With PBEsol + Landauer transport, we obtain for the (11-21)[1-100] symmetric tilt grain boundary in hcp Ru (remark: the same calculation in r2SCAN missed its lab check) an ASR (area-specific resistance) of 0.398 fΩ m², an electron reflection coefficient R (mean) of 38.4 % and an areal Landauer conductance of 0.9640 ×10¹⁵ S/m².
Calculations on the reaction O-H* + Ru(EtCp)2 → O-Ru(EtCp)* + EtCpH (Ru(EtCp)2 = bis(ethylcyclopentadienyl)ruthenium) at a full inhibitor layer of (dimethylamino)trimethylsilane (bound by SiMe3(NMe2) + H* → SiC3H9* + C2H7N; 3.9 per nm²) on amorphous Ta2O5 with 4.7 OH per nm² (1.27 nm² cell) with optB88-vdW//r²SCAN+rVV10 (remark: not checked against measurements; from a constrained structure, not a true saddle; one patch of a glass that a learned potential made; the slab has a lower form) yield a TS energy relative to separated reactants of 5.74 eV and a ΔE_TS, inhibited minus uninhibited surface, each at its best site of 5.90 eV.
Calculations on the jump of one host Al atom into a neighboring Al vacancy in Ni5Al3 [Cmmm] (3.31 Å jump with fractional vector 0.5, 0.06, 0, from the 4j Al site to an equivalent one, with the a axis shorter than b) with PBEsol + a wind-force scattering model (remark: the same calculation in r2SCAN missed its lab check; its sign is often wrong in transition metals) yield a wind effective charge–resistivity product K for current along the hop direction (negative if the atom is pushed with the electrons) of 78 μΩ cm.
With HSE06 hybrid DFT, we obtain for an O vacancy with added F near the interface of SiO2 on Si0.75Ge0.25(001) strained to Si (1.8 Å from interface 1 on the amorphous SiO2 side) (remark: one site in one model; shallow levels aren't counted; its depth differs with its charge) a stable defect charge at E_F − E_V = 0, with E_V that of Si0.75Ge0.25 of 1 e and a thermodynamically stable charge state at E_F = E_CBM in Si0.75Ge0.25 of -1 e.
With PBE0-D3(BJ)/SMD//B3LYP-D4 with no outer waters, we obtain for the reaction [Zn(H2O)6]²⁺ + SO3²⁻ ⇌ [Zn(SO3)(H2O)5] + H2O in aqueous solution (ligand, in any protonation state: sulfite) (remark: the same calculation in ωB97M-V/SMD missed its lab check; the method's mean absolute error on like measurements is 8.8 log units) a base-10 logarithm of the binding constant K at 25 °C of 16.1.
With r2SCAN meta-GGA, we obtain for an O atom (bonded to 3 Ga; 2.79 Å from the defect) (the higher in coupling of 2 such) at interstitial H (charge -1; as H on metal; nearest metals Ga at 1.5 Å, Ga at 2.3 Å, Ga at 3.0 Å, Ga at 3.4 Å and Ga at 3.5 Å) in a-Ga2O3 (remark: such values missed their lab check; a learned potential made the glass; usually not the lowest form at this charge; includes a lasting rearrangement of the glass) a ¹⁷O quadrupole coupling C_Q (eQV_zz/h) of 5.48 MHz and an EFG asymmetry parameter η of 0.35.
Calculations on interstitial B at the Si-terminated CoSi2(111)/N-terminated WC-type TaN(0001) coincidence interface (one solute per 0.86 nm² of interface, lattice-matched at 7:12 surface cells with a 10.9° twist, mismatch strain of -2.2% and -2.2% taken up by TaN) with r2SCAN meta-GGA (remark: this method missed its lab check; an idealized interface, with no sites tried inside the TaN; a lower structure may exist; the clean interface may be only metastable; the conductor would break within itself first; the fracture surfaces are metastable) yield a free-surface minus interface segregation energy per solute atom (Rice-Wang, negative = embrittling), with the solute on the TaN fracture surface of -1.47 eV and a change in work of separation per unit area, solute on the TaN fracture surface of -0.28 J/m².
With a collision-limit estimate on ωB97M(2)//PBE0-D3(BJ) with Lindemann falloff, we obtain for the gas-phase reaction AlH2(CH2CHCH2) → AlH2 + CH2CHCH2 (remark: not checked against measurements) a log10 of an upper bound on the rate constant in s⁻¹ at 300 °C, in 100 Pa of N2 of -8.4.
With transition-state theory on HSE06-D3(BJ)//r²SCAN+rVV10, we obtain for the ligand transfer F* + TiCl4 → Cl* + TiFCl3, which hands Cl to a top La atom (originally bonded to 9 F) on (0001) LaF3 surface (in-plane supercell area: 1.33 nm2) (remark: r2SCAN+rVV10 missed its lab check on barriers; a higher saddle may lie on the way; other bonds change too; the products lie above the transition state; the saddle may be that of another motion) a log10 of the first-order rate constant in s⁻¹ for reaction of the adsorbed reactant at 150 °C of 8.1, a log10 of the first-order rate constant in s⁻¹ for reaction of the adsorbed reactant at 250 °C of 8.9 and a log10 of the first-order rate constant in s⁻¹ for reaction of the adsorbed reactant at 350 °C of 9.4.
With r2SCAN meta-GGA, we obtain for an O atom (bonded to 3 Ga; 2.98 Å from the defect) at an O vacancy holding one H (charge -1; as H on metal; the missing O was bonded to 1 In, 1 Ga and 2 Zn; nearest metals Ga at 1.9 Å, In at 2.2 Å, Zn at 2.2 Å, Zn at 2.7 Å and Zn at 3.6 Å) in amorphous InGaZnO4 generated with a cooling rate of 270 K/ps (remark: not checked against measurements; a learned potential made the glass; it may ionize in a larger cell; metals trap two of the electrons, and in HSE06 such forms are almost never as stable as charge +1; without the cell's charged background, about 0.2 eV higher per unit of positive charge; with the core hole its sign may differ) an O 1s binding energy shift without final-state effects, relative to the O average in the defect-free film of -0.03 eV and an O 1s binding energy shift in the initial-state approximation, relative to the same atom without the defect of -0.11 eV.
With ωB97M-V//PBE0-D3(BJ), we obtain for the gas-phase reaction Ge(tBu)Cl3 → GeHCl3 + Me2C=CH2 (remark: not checked against measurements) an enthalpy of activation at 298 K (one step) of 361.4 kJ mol⁻¹, a ΔG‡ (298 K, 1 bar), one step of 361 kJ mol⁻¹, a ΔG‡ (500 K, 1 bar), one step of 361 kJ mol⁻¹ and a ΔG‡ (700 K, 1 bar), one step of 361 kJ mol⁻¹.
Calculations on Al on Y's site next to Si on Y's site in cubic Y2O3 [Ia-3] (charge -1, C1 symmetry, local vibrational mode: the 2nd highest of 5 found about its light atoms) with RPBE at r²SCAN's lattice (remark: its lab check passed, but had no case like this; the structure may be metastable in r2SCAN) yield a harmonic vibrational wavenumber of 658 cm^-1.